Calculated properties

DFT-HSE06 predicts that substitutional strontium on the zirconium site complexed with substitutional tantalum on the zirconium site (Sr_Zr–Ta_Zr) in monoclinic zirconium dioxide (charge 0, spin 1/2, about C1 symmetry, nucleus: Zr with 7 O at 1.98 to 2.47 Å, 2.1 Å from the atom with the most spin) (remark: this charge is never the stable one; the isotropic part is numerically unsure by about 3 MHz; the isotropic part lacks core polarization) has an isotropic ⁹¹Zr HFCC of 16.0 MHz.

DD-PBE0 on HSE06 geometries gives substitutional fluorine on the oxygen site complexed with substitutional yttrium on the zirconium site (F_O–Y_Zr) in ordered Hf0.5Zr0.5O2 in Pc (polar orthorhombic phase, Hf and Zr in alternate (001) planes, charge -1, spin 1/2, on the O site with 1 Hf and 2 Zr at a mean 2.11 Å, about C1 symmetry, nucleus: Zr with 6 O at 2.11 to 2.40 Å and 1 F at 2.19 Å, with the most spin) (remark: hardly checked against measurements for such a metal; this charge is never the stable one; much of the isotropic part may be the PAW potential's error; the isotropic part is numerically unsure by about 3 MHz; the orbital term is left out, and may be large; the isotropic part lacks core polarization) an isotropic ⁹¹Zr HFCC of 92.3 MHz.